DFT results

Q: What does r2SCAN+rVV10 give for Sr-doped m-HfO2 (P21/c), 3.12 cat% Sr, with 1.56% compensating O vacancies (coherent with the (111) plane of the polar phase at 0% biaxial strain, in its own most stable orientation, one SQS supercell (Hf31SrO63)) (remark: the monoclinic phase is strongly distorted)?
A: The mean BEC of Sr is 2.68 e, the mean BEC of Hf is 5.16 e and the mean BEC of O is -2.58 e.

Q: What does r2SCAN+rVV10 give for tetragonal (P42/nmc) HfO2 with Sr on 6.25% of the cation sites and compensating vacancies on 3.12% of the O sites (clamped to the polar phase's (001) plane at 0% biaxial strain, in its own lowest orientation, one quasi-random Hf30Sr2O62 cell) (remark: the tetragonal cell is distorted, and is tetragonal only on average)?
A: The mean BEC of Sr is 2.60 e, the mean BEC of Hf is 5.18 e and the mean BEC of O is -2.59 e.